According to r2SCAN+rVV10, GeMoSe5 [No. 1] has a computed Eg of 1.14 eV.
According to DFT-HSE06, Bi2CaO8Sn [No. 3] has a computed Eg of 1.60 eV.
At the r2SCAN+rVV10 level, Bi2Pd2Sn [No. 62] shows a computed Eg of 0.00 eV.
At the DFT-r2SCAN level, Sc7Pd3H5 [P63mc] shows a computed Eg of 0.00 eV.